Simulation summary

Zn MOF-74 with Ni on 1 of six sites and H on its rings
functional: r²SCAN-D4
binding energy of PH<sub>3</sub>: 88.9 kJ mol⁻¹
binding energy of CO<sub>2</sub>: 43.9 kJ mol⁻¹
ρ<sub>calc</sub>: 1.25 g cm⁻³
PLD: 11 Å